Computed values

When YGaO2 [R-3m] is calculated with r2SCAN, the average volume per atom is 16 Å³ per atom.

We ran r2SCAN on Mg2Mn3Si [C2] and found that its elastic shear modulus is 57 GPa and its modulus of elasticity is 132 GPa.

When LiAlW2N4(0001) surface [P-3m1] is calculated with r2SCAN, the surface energy σ is 1.1 J/m2.

When SrC2 (I4/mmm) is measured, the formation enthalpy is -18 kcal/mol, or -0.26 eV/atom (298 K). We ran PBEsol on strontium dicarbide [C2/m] and found that its formation energy from the elements is 0.0 eV atom⁻¹.

When Ca3P2 [Pnma] is calculated with r2SCAN, the net magnetization is 0.0 μB/atom.

We ran r2SCAN on the (10-2) surface of Ca2TiVN4 [P21/m] and found that its surface energy σ is 1.2 J/m2.

When Mg6Ti8N7 [P-3m1] is calculated with r2SCAN, the volumetric mass density is 3.77 g/cm3, the ΔE vs. competing phases is 41 meV per atom, the crystal binding energy relative to isolated atoms is 5.17 eV atom⁻¹ and the density of states at the Fermi level is 0.42 per eV per atom.

When HfTa2O7 [P2_1/c] is calculated with r2SCAN+rVV10, the formation energy from the elements is -3.3 eV atom⁻¹.

We ran r2SCAN+rVV10 on BaZnTi2N4 [Pc] and found that its average volume per atom is 14 Å³ per atom.

When Co3Rh4Sb [P4/mmm] is calculated with r2SCAN, the largest local moment is 2.37 Bohr magnetons, the volume magnetization μ0M is 0.36 T, the magnitude of the spin polarisation P at the Fermi energy is 40 % and the energy by which FM order is favored over the best competing order is -14.7 meV per magnetic atom.

We ran r2SCAN on Fe4Ni2Pt [I4/mmm] (remark: the magnetic order is undecided) and found that its net magnetization is 2.0 μB/atom.

We ran r2SCAN on U3N5 [Cmcm] and found that its net magnetization is 0.0 μB/atom.

We ran r2SCAN on PrMn2GeSi [I4mm] (remark: 4f moments left out) and found that its largest local moment is 3.58 Bohr magnetons, its volume magnetization μ0M is 0.00 T, its magnitude of the spin polarisation P at the Fermi energy is 0.00 % and its energy by which FM order is favored over the best competing order is -86 meV per magnetic atom.

We ran r2SCAN on Ta7Si [C2/m] and found that its formation energy from the elements is -0.2 eV atom⁻¹.

We ran r2SCAN+rVV10 on AuCAs [Pm] and found that its formation energy from the elements is 0.0 eV atom⁻¹.

When Fr2SrCaBi2 [Pmc2_1] is calculated with r2SCAN+rVV10, the average volume per atom is 44 Å³ per atom.

We ran r2SCAN+rVV10 on MnSi2Bi [Cmcm] and found that its average volume per atom is 18 Å³ per atom.

We ran HSE06 on KRuO3 [R-3] and found that its calculated minimum direct band gap is 2.20 eV.

When TiMo6Se8 [P-1] is calculated with HSE06, the calculated minimum direct band gap is 0.45 eV.

We ran r2SCAN+rVV10 on ZnFeAl2Te6 [P2] and found that its net magnetization is 0.0 μB/atom.

When PdHfF6 [R-3] is calculated with r2SCAN, the average volume per atom is 15 Å³ per atom.

We ran r2SCAN on Mn3Ni2Be20Al5 [Imm2] and found that its formation energy from the elements is -0.3 eV atom⁻¹.

When SrFeCuAs2 [P3m1] is calculated with r2SCAN, the largest local moment is 3.20 Bohr magnetons, the volume magnetization μ0M is 0.00 T, the magnitude of the spin polarisation P at the Fermi energy is 0.00 % and the energy by which FM order is favored over the best competing order is -268 meV per magnetic atom.

We ran r2SCAN+rVV10 on Ga4O2(C3N6)(CN2) [Cc] and found that its formation energy from the elements is -0.5 eV atom⁻¹.